With r2SCAN, we obtain for a (100) slab of tetragonal Cs2IrCl4Br2 [I4/mmm] (slab thickness = 7.4 Å) an average nearest-neighbor distance ⟨dNN⟩ of 2.645 Å, a separation of the film's two opposite outermost atomic planes of 6.950 Å and a minimum nearest-neighbour distance of 2.333 Å.
Calculations on the (010) surface of Ga2Ge2O7 [C2/m] (4.3 Å film) with HSE06 yield an average nearest-neighbor distance ⟨dNN⟩ of 1.788 Å, a separation of the film's two opposite outermost atomic planes of 3.046 Å and a minimum nearest-neighbour distance of 1.730 Å.